DFT-r2SCAN run on low-density a-InGaZnO4 model with ρ = 4.75 g·cm⁻³, Zn atom (bonded to 3 O; 3.12 Å from the defect) at interstitial H (charge -1; as a hydroxyl; nearest metals Zn at 2.6 Å, In at 2.8 Å, In at 2.8 Å, Zn at 2.9 Å and Zn at 3.1 Å) (remark: such values missed their lab check; a learned potential made the glass; it may ionize in a larger cell; metals trap two of the electrons, and in HSE06 such forms are almost never as stable as charge +1) finished: C_Q(⁶⁷Zn) = 48.5 MHz, EFG asymmetry parameter η = 0.65